First-principles data

compound	symmetry	case	method	on-site force constant of W along the softest direction [eV/Å²]	intermediate principal on-site spring constant k_mid of tungsten [eV/Å²]	W self-force constant along the stiffest principal axis [eV/Å²]
BN	F-43m	interstitial W, neutral	DFT-r2SCAN	69.0	72.1	81.3